DFT results

Formula; Case; Method; Remark; Result
(111) surface of CaF2; ligand transfer F* + AlCl(CH3)2 → Cl* + AlF(CH3)2, which hands Cl to a top Ca atom (originally bonded to 7 F), lateral cell area of 1.52 nm²; ωB97M-V//r2SCAN+rVV10; not checked against measurements; "adsorption energy of the reactant in the initial state, negative when bound -1.74 eV; ΔE_rxn (separated reactants → separated products) -0.42 eV; ΔE from separated reactants to adsorbed products, prior to desorption -2.20 eV; ΔE_des of the gaseous product 1.79 eV"
amorphous In-Zn oxide (In:Zn = 1:1); "H atom (of a hydroxyl; nearest O at 0.972 and 1.80 Å; its O has Zn at 2.11 Å (which has 5 O), In at 2.19 Å (6 O), In at 2.40 Å (6 O)) at interstitial H (charge -1; as a hydroxyl; nearest metals Zn at 2.2 Å, Zn at 2.4 Å, In at 2.6 Å, In at 2.6 Å and In at 2.7 Å)"; r²SCAN; "such values missed their lab check, which had only other elements; a learned potential made the glass; metals trap two of the electrons, and in HSE06 such forms are almost never as stable as charge +1; includes a lasting rearrangement of the glass"; "²H quadrupole coupling C_Q (eQV_zz/h) 0.267 MHz; η (EFG) 0.03"
free pair of neutral hydrogen and silicon atoms; lowest electronic state obtained, classical binary collision, repulsive part of the potential only, hydrogen on silicon at rest, incident energy in the lab frame; scalar-relativistic r2SCAN; not checked against measurements; "−(1/N)(dE/dx)_n at E = 104 eV 4.83 eV Å²; −(1/N)(dE/dx)_n at E = 311 eV 5.12 eV Å²; −(1/N)(dE/dx)_n at E = 1036 eV 4.73 eV Å²"
SiHCl3_ads → SiHCl2_ads + Cl_ads on silicon-terminated Mo3Si(110); -; RPBE//rev-vdW-DF2; DFT didn't follow the whole path; transition-state energy referenced to the vapor-phase reactant 0.29 eV
glassy Ga2O3; "O atom (bonded to 3 Ga; 2.53 Å from the defect) at an O vacancy holding one H (charge +1; as H on metal; the missing O was bonded to 3 Ga; nearest metals Ga at 1.8 Å, Ga at 1.9 Å, Ga at 2.4 Å, Ga at 3.3 Å and Ga at 3.6 Å)"; r²SCAN; "not checked against measurements; a learned potential made the glass; without the cell's charged background, about 0.2 eV higher per unit of positive charge; with the core hole its sign may differ"; "initial-state O 1s core-level binding energy shift relative to the O average in the defect-free film 0.13 eV; initial-state O 1s core-level binding energy shift relative to the same atom in the defect-free structure 0.15 eV"
baddeleyite (zirconium dioxide); Ge_Zr-Cl_O complex, net charge +1, at the O lattice position having 3 Zr atoms 2.05 to 2.16 Å away; r²SCAN; -; "net atomic charge from Bader analysis for one O atom 4.0 Å from the center of the defect -1.31 e; net atomic charge from Bader analysis for one O atom 5.0 Å from the center of the defect -1.35 e; net atomic charge from Bader analysis for one O atom 5.2 Å from the center of the defect -1.35 e; net atomic charge from Bader analysis for one O atom 5.4 Å from the center of the defect -1.34 e"
CHCHCHCHC adsorbed on Mo(321); -; RPBE//rev-vdW-DF2; the same calculation in rev-vdW-DF2 missed its lab check; ΔE_form (ref. CH4(g) and H2(g)) 5.14 eV
adsorbate-free Ru(0001); "reaction Ti(NMe2)3* → Ti(NMe2)2* + NMe2* (further dissociation; following Ti(NMe2)4 → Ti(NMe2)3* + NMe2*; the grafted Ti is bonded to three Ru of the surface), 1.01 nm² slab cell"; r2SCAN+rVV10; -; "R(Ti-N) in the transition-state geometry, bond broken 2.55 angstrom; lower bound on the imaginary mode frequency at the first-order saddle point 129 cm^-1"
(2×1)-reconstructed Ge(100) carrying one Cl on every dimer atom; "etch step (*Ge)GeCl3 + H(g) → *Ge• + GeHCl3(g) (H• breaking the last Ge-Ge back bond; once the site has reacted with 2 Cl2), lateral cell area of 1.28 nm²"; r2SCAN+rVV10; "this method missed its lab check on barriers; includes the strain of a crowded layer; semilocal DFT tends to lower or remove radicals' barriers"; "activation energy Ea, referenced to the adsorbed state 0.23 eV; saddle-point energy relative to the separated reactants 0.17 eV; reverse barrier from the adsorbed products 3.28 eV; overall activation energy with desorption included, taken as the largest climb from any state to a later one 0.32 eV"
Hf0.5Zr0.5O2:Al (Pca2₁, 6.25% cation-site substitution, 1.56% of O sites vacant for charge balance); (001) layer biaxially strained by 0%, one Hf15Zr15Al2O63 quasirandom cell, no configurational averaging; HSE06 on r2SCAN+rVV10 geometries; not checked against measurements; calculated band gap Eg (counting any defect levels) 5.17 eV
a-SiO2 after densification; reaction Si-O + HF → Si-F + H-O of one molecule with one Si-O bond, scission of a representative 1.63 Å bond, with 4 O around the attacked silicon and 2 Si subtending 131° at the leaving oxygen; r2SCAN+rVV10; "this method missed its lab check on reaction energies; the glass is a bond-switching model"; energy of the product minus that of the free molecule plus the empty glass 0.32 eV
gaseous Mg(OMe); name: methoxomagnesium; PBE0-D3(BJ)//ωB97X-D3(BJ); not checked against measurements; "ionization energy without geometry relaxation 7.57 eV; first adiabatic ionization energy 7.50 eV; EA (vertical) 1.07 eV; EA_ad 1.17 eV; first VDE of the corresponding monoanion 1.20 eV"
clean TiN(100) surface; "reaction Ru(C6H6)(chd) → Ru(chd)* + C6H6* (Ru(C6H6)(chd) = (benzene)(1,3-cyclohexadiene)ruthenium) at a full inhibitor layer of aniline (bound by aniline → C6H6N* + ½ H2; 4.5 per nm²), less one molecule per cell,, lateral cell area: 1.78 nm²"; optB88-vdW//r2SCAN+rVV10; not checked against measurements; reaction energy before product desorption, relative to the separated reactants -0.07 eV
glassy InGaZnO4; "O atom (bonded to 1 In, 2 Ga and 1 Zn; 2.91 Å from the defect) at an O vacancy (charge +2; the missing O was bonded to 2 In and 1 Ga; nearest metals Ga at 2.4 Å, In at 2.5 Å, In at 2.5 Å, Ga at 3.0 Å and Zn at 3.1 Å)"; r²SCAN; "not checked against measurements; a learned potential made the glass; without the cell's charged background, about 0.2 eV higher per unit of positive charge; with the core hole its sign may differ"; "initial-state O 1s core-level binding energy shift relative to the O average in the defect-free film 0.73 eV; initial-state O 1s core-level binding energy shift relative to the same atom in the defect-free structure 0.35 eV"
gas-phase reaction Y(NEtMe)3 + NH3 → Y(NH2)(NEtMe)2 + HNEtMe; -; ωB97M(2)//PBE0-D3(BJ); not checked against measurements; molar enthalpy of reaction, Δ_rH_m, at 298 K -0.9 kJ mol⁻¹
interstitial H in a non-crystalline In-Ga-Zn mixed oxide (In:Ga:Zn = 4:1:1 by moles of metal); structure 3, 174 atoms per cell; DD-PBE0 + transition-state theory with r2SCAN prefactors; "a learned potential made the glass; the activation energy is too high, to judge by measurements"; "Ea from an Arrhenius fit of the defect diffusivity over 100–400 °C, charge state +1 1.36 eV; log10 of the Arrhenius prefactor of the diffusivity in cm²/s for charge +1 between 100 and 400 °C -1.1"
surface step CCHCH2CCCH2CH2CO* + O* → CCHCHCCCH2CH2CO* + OH* on the (211) face of iridium; -; rev-vdW-DF2; not checked against measurements; ΔrE for separately adsorbed species -0.25 eV
the gas-phase dissociative electron attachment e⁻ + SeHCl → SeCl⁻ + H; -; PBE0-D3(BJ)//ωB97X-D3(BJ); not checked against measurements; thermochemical threshold at 0 K 0.58 eV
gaseous tBuBr⁺; doublet, in loosely held pieces, cation of: tert-butyl bromide; ωB97X-D3(BJ); -; "Hirshfeld partial charge on bromine 0.14 e; Hirshfeld spin density on Br 0.99"
defect complex of an oxygen vacancy and an added chlorine atom near the a-HfO2/a-In2O3 heterointerface; 1.0 Å into the a-HfO2 from interface 1; HSE; "one site in one model; a lower structure may be missing; not checked against measurements"; "E_reaction (passivation, Cl2 reservoir) at EF = E_midgap of amorphous In2O3, negative for exothermic -0.50 eV; ΔE_pass for HCl → passivated defect + 1/2 H2, EF at midgap of a-In2O3 (negative = exothermic) 0.48 eV"
WF6 adsorbed on aminated monoclinic HfO2(001), with 3.8 bridging NH2 and 3.8 bridging OH per nm²; coverage 0.95 per nm², intact; r2SCAN+rVV10; "not checked against measurements; the surface is metastable, as it has a lower form; at best metastable, as a reacted form is lower in r2SCAN+rVV10"; adsorption energy E_ads (negative = exothermic) -1.41 eV
gaseous BH2(iPr); name: isopropylborane; ωB97X-D3(BJ); -; ZPVE 3.097 eV
Zn and Ta co-doped wurtzite GaN (16.7% and 8.33% of cation sites, respectively); 0 GPa, one Ga36Zn8Ta4N48 quasirandom supercell, spatially uniform +P to −P switching through P6_3/mmc; r2SCAN+rVV10; "this method missed its lab check; real films switch at far lower fields"; "Ec (intrinsic, max. path slope, forward) 34.1 MV/cm; backward-switching intrinsic Ec, from the steepest gradient of the energy–polarization path 33.0 MV/cm"
Co(0001) with 4.8 F/nm² on the terrace; etch step *CoF + *F → CoF2(g) (the Co is an adatom, and takes F from the terrace), lateral cell area of 0.84 nm²; RPBE//r2SCAN+rVV10; "not checked against measurements; the initial surface has a lower form; the open-shell product is less sure"; net reaction energy after product desorption 1.58 eV
gaseous 4-methylamino-3-penten-2-one (Hacnac); "C atom (bonded to 3 H and C; C-C 1.49 Å), isolated molecule"; r2SCAN on r2SCAN+rVV10 geometries; -; "Bader charge on C in the ground state 0.00 e; atoms-in-molecules (AIM) charge on C with the core vacancy present and its charge counted -1.12 e"
hydrogen interstitial (H_i) in amorphous In-Zn oxide with In:Zn = 2:1; structure 1, 168 atoms per cell; HISS; "a learned potential made the glass; not checked against measurements"; "E_CBM − ε(+1/-1) for the lowest-energy site at each q (hydride only at q = -1) -1.01 eV; energy separation EC − ET for the +1/-1 transition between the lowest-energy sites of the two charge states -0.36 eV"
HfO2:Y (Pca2₁, 6.25% cation-site substitution, 1.56% of O sites vacant for charge balance); (001) layer biaxially strained by +1%, one Hf30Y2O63 quasirandom cell, no configurational averaging; r2SCAN+rVV10; -; "effective coordination number of yttrium 6.3; average length of bonds to Y 2.264 angstrom; effective coordination number of hafnium 6.6; average length of bonds to Hf 2.136 angstrom; effective coordination number of oxygen 3.4; average length of bonds to O 2.140 angstrom"
clean copper (111) surface; "reaction [C6H6N]* + Ru(EtCp)2 → EtCp* + [C6H6N]Ru(EtCp) (Ru(EtCp)2 = bis(ethylcyclopentadienyl)ruthenium) at a full inhibitor layer of aniline (bound by aniline → C6H6N* + ½ H2; 5.4 per nm²), less one molecule per cell,, 1.48 nm² surface unit cell, gas-phase pressure of 10 Pa"; transition-state theory on optB88-vdW//r2SCAN+rVV10; "not checked against measurements; a higher saddle may lie on the way; a surface atom is drawn up, over an unknown barrier; no saddle was found; the products lie above the transition state; with estimated vibrations"; "log₁₀ of the net reaction rate per surface site (s⁻¹) at 150 °C, side reactions ignored -43.0; log₁₀ of the net reaction rate per surface site (s⁻¹) at 250 °C, side reactions ignored -34.2; log₁₀ of the net reaction rate per surface site (s⁻¹) at 350 °C, side reactions ignored -28.2"
gaseous Rh(EtCp)(cod); name: (1,5-cyclooctadiene)(ethylcyclopentadienyl)rhodium; r2SCAN-D4//ωB97X-D3(BJ); "not checked against measurements; the ion is at best metastable"; "EA_ad -0.17 eV; first VDE of the corresponding monoanion 0.26 eV"
perovskite (SrTiO3)_8 cell with In occupying 1 and Ta occupying 1 of the Ti positions; most stable configuration found, fully relaxed cell, P1 symmetry; r2SCAN+rVV10; "not checked against measurements; functionals give different space groups"; "mean Sr–X distance (X = bonded atom) 2.721 angstrom; minimum first-shell bond length R_min of Sr 2.485 angstrom; Sr effective coordination number 10.5; maximum displacement d_max of Sr from its ideal site 0.16 angstrom; mean Ti–X distance (X = bonded atom) 1.950 angstrom; minimum first-shell bond length R_min of Ti 1.842 angstrom"
initially clean Pd(110) after adsorption of 2.3 Cl atoms per nm²; reaction HCl(g) → Cl(surface) + 1/2 H2(g), lateral cell area of 0.86 nm²; rev-vdW-DF2//r2SCAN+rVV10; "r2SCAN+rVV10 missed its lab check; its electronic state is in doubt; r2SCAN+rVV10's magnetism here may be an artefact"; cumulative average reaction energy up to this coverage, starting from zero -1.08 eV
amorphous Si3N4 with 4.3 NH2 and 4.3 NH per nm²; "reaction [C2F3O2]* + Ru(tmm)(CO)3 → [C2F3O2]Ru(tmm)(CO)2* + CO (Ru(tmm)(CO)3 = tricarbonyl(trimethylenemethane)ruthenium) at a full inhibitor layer of CF3COOH (bound by CF3COOH + NH2* → C2O2F3* + NH3; 3.4 per nm²), less one molecule per cell,, 1.16 nm² cell"; HSE06-D3(BJ)//r2SCAN+rVV10; "not checked against measurements; its edge-sharing tetrahedra may be unusually reactive; one patch of a glass that a learned potential made; the separated products may be too high; the slab has a lower form"; ΔE_rxn (separated reactants → separated products) 1.07 eV